Computed values

Within RPBE//r2SCAN+rVV10, the reaction HCl(g) → HCl(surface, split or whole) on initially bare rutile TiO2(110), after adsorbing 7.8 HCl per nm² (1.15 nm² cell) (remark: not checked against measurements; a rebuilt layer, which a real surface needn't reach; sensitive to the slab's thickness) is found to have a mean reaction energy (from zero up to this coverage) of -0.16 eV and a mean reaction energy (from 5.2 per nm² up to this coverage) of 0.11 eV.
monoclinic (P21/c) ZrO2 with Ba on 6.25% of the cation sites and compensating vacancies on 3.12% of the O sites (clamped to the polar phase's (001) plane at -2% biaxial strain, in its own lowest orientation, one quasi-random Zr30Ba2O62 cell) was studied in r2SCAN+rVV10, where its mean Born effective charge of Ba equals 2.90 e, its mean Born effective charge of Zr equals 5.28 e and its mean Born effective charge of O equals -2.65 e.
B on Si's site in α-quartz SiO2 (space group P3221) (charge +1, spin 1, about C2 symmetry, nucleus: Si with 4 O at 1.59 to 1.69 Å, 1.69 Å from the atom with the most spin, mean of 2 alike) was studied in PBEsol on HSE06 geometries (remark: a lower, rearranged state exists; HSE06, which gave the structure, may spread the hole too far), where its net spin on the atom (in its Voronoi cell) equals -0.005 electrons.
An O atom (bonded to 2 In and 2 Ga; 3.77 Å from the defect) at interstitial H (charge -1; as a hydroxyl; nearest metals Ga at 2.4 Å, Zn at 2.6 Å, Zn at 2.6 Å, In at 2.8 Å and Ga at 2.9 Å) in non-crystalline In–Ga–Zn oxide with [In]:[Ga]:[Zn] = 2:2:1 was studied in HSE06 on r2SCAN geometries (remark: such values missed their lab check; a learned potential made the glass; it may ionize in a larger cell; metals trap two of the electrons, and in HSE06 such forms are almost never as stable as charge +1), where its quadrupole coupling C_Q of ¹⁷O equals -1.59 MHz.
tungsten at the coincidence-lattice interface of iridium (111) with the oxygen-terminated (0001) face of α-quartz SiO₂ (ground-state solute site, one solute per 0.83 nm² of interface, lattice-matched at 13:4 surface cells with a 13.9° twist, SiO₂ strained by -0.4% and -0.4%) was studied in r²SCAN (remark: an idealized interface, with no sites tried inside the SiO2; the partner has distorted), where its shortest W-O distance from the solute equals 1.89 Å, its Bader charge of the W solute equals 1.81 e and its Voronoi volume of the W solute equals 13.4 Å³.
Within RPBE//rev-vdW-DF2, CNC(CH2)NC adsorbed on Ru(0001) precovered with 3.9 N per nm² (1.02 nm² cell) (remark: the same calculation in rev-vdW-DF2 missed its lab check on clean surfaces; the layer rearranges into a higher form than its reference, and a lower one may exist; the search may have missed a lower arrangement of the layer) is found to have a formation energy (against CH4(g), NH3(g) and H2(g)) of 8.59 eV and a change in adsorption energy from the clean surface (positive if weaker) of 1.18 eV.
Within HSE, a Ga dangling bond (backed by three N) with Si in place of the Ga near the interface of Al2O3 on Al0.25Ga0.75N(0001) (0.8 Å deep in Al₀.₂₅Ga₀.₇₅N, interface 1, Ga-face (0001) Al₀.₂₅Ga₀.₇₅N/Al₂O₃) (remark: one site in one model; this method missed its lab check) is found to have an isotropic Si-29 hyperfine coupling of the atom with the most spin (charge state +1) of -761.7 MHz.
Within RPBE on rescaled r2SCAN geometries, interstitial N in IrAl (space group Pm-3m) (under 1 bar each of NH3 and H2, if no compound forms) (remark: not checked against measurements; the real crystal is probably full of vacancies, unlike this ideal one) is found to have a log10 of the solubility in N atoms per host atom (100 °C) of -50.2, a log10 of the solubility in N atoms per host atom (400 °C) of -26.9 and a log10 of the solubility in N atoms per host atom (800 °C) of -15.9.
the transition state in the aqueous cleavage of the Ge-H bond of GeH2(SiH3)-H (a cluster model of SiGe) by HF2⁻ (3 further explicit waters, etchant at 1 mol/L, direct path with no adduct; at this point: Ge-F forms, Ge-H breaks and H transfer) was studied in B3LYP-D4/C-PCM, where its Ge-H distance (bond to the leaving group) equals 1.918 Å, its magnitude of the imaginary frequency equals 459 cm-1, its Ge-F distance (forming bond) equals 1.977 Å and its angle between the forming bond and the bond to the leaving group equals 177 degrees.
Within r2SCAN+rVV10//rev-vdW-DF2, the reaction Al(CH₃)₂Cl₂* + Cu* → Al(CH₃)Cl₂* + Cu(CH₃)* on Al-terminated θ-CuAl₂(001) (remark: the same calculation in rev-vdW-DF2 missed its lab check; the surface itself rearranges) is found to have an activation barrier from the separately adsorbed reactants of 1.26 eV.
the gas-phase reaction SeMe(SiH3) → SeMe + SiH3 was studied in a collision-limit estimate on PBE0-D3(BJ) (remark: not checked against measurements), where its log10 of an upper bound on the high-pressure rate constant in s⁻¹ (200 °C) equals -15.6, its log10 of an upper bound on the high-pressure rate constant in s⁻¹ (300 °C) equals -9.9 and its log10 of an upper bound on the high-pressure rate constant in s⁻¹ (400 °C) equals -5.8.
wurtzite ZnO(10-10) with 4.5 H/nm² adsorbed on the bare surface (1.34 nm² surface cell) was studied in r2SCAN+rVV10 (remark: from a provisional projection), where its mean H-O ICOHP (added H bonded to 1 O) equals -9.22 eV and its mean H-O bond order ICOBI (added H bonded to 1 O) equals 0.78.
An O atom (bonded to 1 In, 1 Ga and 1 Zn at 1.81 to 2.08 Å) in a-InGaZnO₄ (cooling rate 270 K/ps) (pristine, quenched model 6) was studied in LAK on r2SCAN geometries (remark: such values missed their lab check; a learned potential made the glass), where its quadrupole coupling C_Q of ¹⁷O equals 4.61 MHz.
The reaction Cl(g) + H* → HCl(g) (abstraction by a radical) at a surface Ge atom next to Si on H-covered Si(001)-2×1 (2.36 nm² cell) was studied in rev-vdW-DF2//r2SCAN+rVV10 (remark: r2SCAN+rVV10 missed its lab check on barriers; no saddle was found), where its overall barrier (largest rise from any state to a later one, desorption included) equals 0.22 eV.
Within B3LYP-D4/C-PCM, the intermediate in the aqueous oxidation of the Si-Si bond of SiH2-SiH2 in the ring SiH2(SiH2)3 (a cluster model of amorphous silicon) by peracetic acid (3 further explicit waters, etchant at 1 mol/L, multistep oxidation; at this point: with the bond whole) is found to have a Si-Si distance (bond to the leaving group) of 2.392 Å.
gaseous Ir(allyl)2 (name: bis(allyl)iridium) was studied in binary-encounter-Bethe (BEB) theory on Hartree-Fock orbitals with an ωB97M-V threshold (remark: not checked against measurements; its ionization threshold is unsure; Hartree-Fock's electronic state may differ from DFT's), where its peak total electron-impact ionization cross section equals 21.0 Å² and its electron energy at the peak of the ionization cross section equals 73 eV.
(cyclopentadienyl)tris(dimethylamido)hafnium adsorbed on bare Mo(110) surface (1.12 nm² supercell) was studied in transition-state theory on optB88-vdW//r2SCAN+rVV10 (remark: not checked against measurements), where its Arrhenius activation energy of molecular desorption (250 °C) equals 2.88 eV, its log10 of the rate constant of molecular desorption in s⁻¹ (150 °C) equals -11.0, its log10 of the rate constant of molecular desorption in s⁻¹ (250 °C) equals -4.4, its log10 of the rate constant of molecular desorption in s⁻¹ (350 °C) equals 0.0 and its log10 of the rate constant of molecular desorption in s⁻¹ (450 °C) equals 3.2.
a 3-atom Ir cluster on a single sheet of h-BN (adsorbed without reacting with the surface) was studied in rev-vdW-DF2 (remark: the same calculation in r2SCAN+rVV10 missed its lab check), where its energy of the heaped or upright form less the flat-lying form equals -0.64 eV.
An O atom (bonded to 3 Ga; 3.06 Å from the defect) at an O vacancy (charge 0; the missing O was bonded to 3 Ga; nearest metals Ga at 1.4 Å, Ga at 1.6 Å, Ga at 2.1 Å, Ga at 3.0 Å and Ga at 3.4 Å) in am-Ga₂O₃ was studied in LAK on r2SCAN geometries (remark: such values missed their lab check; a learned potential made the glass), where its quadrupole coupling C_Q of ¹⁷O equals 5.52 MHz.
an adlayer of N(CH3)2 on Si-terminated Mo5Si3(110) (1.01 nm² cell) was studied in rev-vdW-DF2 (remark: the surface itself rearranges; a forced packing, past saturation), where its work function (8.0 per nm²) equals 3.09 eV and its mean Bader charge per adsorbate (8.0 per nm²) equals -0.61 e.
The reaction aniline → NHPh* + H* (by N-H scission) on native oxide of molybdenum, modeled as amorphous MoO₃ with 4.1 OH per nm² (1.46 nm² supercell) was studied in rev-vdW-DF2//r2SCAN+rVV10 (remark: not checked against measurements; one patch of a glass that a learned potential made), where its reaction energy (from the separated reactants to the adsorbed products) equals -0.48 eV.
Within scalar-relativistic LDA, an isolated pair of neutral N and Pt atoms (lowest electronic state found, head-on collision, by centre-of-mass energy) (remark: not checked against measurements; lacks spin-orbit coupling, which matters here) is found to have a distance of closest approach (at 1 eV) of 1.304 Å, a distance of closest approach (at 3 eV) of 1.269 Å, a distance of closest approach (at 10 eV) of 1.184 Å, a distance of closest approach (at 30 eV) of 1.050 Å and a distance of closest approach (at 100 eV) of 0.856 Å.
Within CCSD(T)//ωB97X-D3(BJ), the gas-phase DEA channel InH(NH₂)₂ + e⁻ → InH(NH₂) + NH₂⁻ (remark: not checked against measurements) is found to have a thermochemical threshold energy at 0 K of 2.48 eV.
An O atom (bonded to 3 Ir of the surface) of adsorbed atomic O on Ir(111), with a quarter layer of O in fcc hollows (2×2) (coverage 0.98 per nm²) was studied in r2SCAN ΔSCF on r2SCAN+rVV10 geometries, where its core-level O 1s binding energy (from the Fermi level, calibrated to one measured line) equals 530.07 eV.
Within r2SCAN+rVV10, CoCp2 adsorbed on bare Ge(100), with buckled dimers (p(2×2)) (molecular adsorption, coverage 0.78 nm⁻²) (remark: partly dissociated, with a bond stretched by over 18%; a dense layer's value rather than a lone molecule's) is found to have a shortest bond from adsorbate Co to surface Ge of 2.33 Å, a shortest bond from adsorbate C to surface Ge of 2.08 Å, a largest change in Co-C bond length on adsorption of 1.478 Å, a largest change in C-C bond length on adsorption of -0.084 Å and a largest change in C-H bond length on adsorption of 0.014 Å.
CoSi2 (space group Fm-3m) (fluorite-type structure, in compression along [110], other stresses relaxed) was studied in r²SCAN, where its distance between the Si-Si neighbours that the load stretches most (at 0% compressive strain) equals 2.656 Å, its distance between the Si-Si neighbours that the load stretches most (at 0.8% compressive strain) equals 2.684 Å, its distance between the Si-Si neighbours that the load stretches most (at 2% compressive strain) equals 2.728 Å and its distance between the Si-Si neighbours that the load stretches most (at 4% compressive strain) equals 2.814 Å.
An N atom (bonded to H and 2 C, and to Ru of the surface) of intact adsorbed HNEtMe on clean RuAl(110) (surface concentration Γ = 1.00 nm⁻²) was studied in r2SCAN ΔSCF on r2SCAN+rVV10 geometries (remark: its lab check passed, but had no case like this), where its core-level N 1s binding energy (from the Fermi level, calibrated to one measured line) equals 400.03 eV.
Off-center F on the Ta site in TaSi₂ (space group P6₂22) was studied in RPBE (remark: not checked against measurements), where its formation energy relative to that of F's most stable site (extreme Ta-rich limit, where a native defect costs no energy) equals 3.28 eV, its formation energy relative to that of F's most stable site (extreme Si-rich limit, where a native defect costs no energy) equals 0.00 eV and its formation energy relative to that of F's most stable site (chemical potentials midway between their two extremes) equals 0.47 eV.
an extra O atom in amorphous TiSi (in one cell, at the highest saddle of the easiest endless path, with nearby atoms Si 1.69, Ti 2.00, Ti 2.06 Å away) was studied in r²SCAN (remark: a learned potential made the glass), where its Bader charge of O equals -1.52 e, its rough partial volume of O equals 10.0 Å³ and its largest displacement of a host atom (one of Si) equals 0.76 Å.
Within scalar-relativistic r2SCAN, an isolated neutral Sc–Sr atom pair (for the lowest-energy unrestricted determinant found) is found to have an expectation value of S² (0.6 Å apart) of 3.75, an expectation value of S² (0.7 Å apart) of 3.76, an expectation value of S² (0.8 Å apart) of 3.76, an expectation value of S² (0.9 Å apart) of 3.76, an expectation value of S² (1 Å apart) of 3.77 and an expectation value of S² (1.1 Å apart) of 8.76.
the transition state of the gas-phase reaction MoH2Cp2 + Si(OH)4 → MoH2(OSi(OH)3)Cp + CpH (singlet path; second reactant: a molecular model of a silanol, in a model with no Si-H; surface modeled: silica) was studied in ωB97X-D3(BJ), where its magnitude of the imaginary frequency equals 1373 cm-1 and its total Hirshfeld charge on the first reactant's atoms equals 0.18 e.
Within a collision-limit estimate on r2SCAN-D4//PBE0-D3(BJ), the gas-phase reaction [V(OMe)4]2 → 2 V(OMe)4 (remark: not checked against measurements; a ground state's spin is unsure) is found to have a log10 of an upper bound on the high-pressure rate constant in s⁻¹ (200 °C) of 10.2, a log10 of an upper bound on the high-pressure rate constant in s⁻¹ (300 °C) of 11.9 and a log10 of an upper bound on the high-pressure rate constant in s⁻¹ (400 °C) of 13.0.